Computed values

Formula & Space group & System & Method & Result \\
\hline
Ga2TeSe & P-3m1 & - & rev-vdW-DF2 & ΔH_f -0.44 eV per atom \\
Ge3TeSeS4 & - & sheet & rSCAN & m_h* (harmonic average over directions) 0.402 m0 \\
cubic TiCo & No. 221 & uniaxial strain ε = -2.4% along [111] & MEAM (force field) & volume per atom 12.3 Å³ per atom \\
tetragonal BaCeCo₂O₆ & No. 123 & - & SevenNet-l3i5 (machine-learned potential) & lowest zone-center optical phonon frequency (negative if imaginary) -131.4 cm⁻¹ \\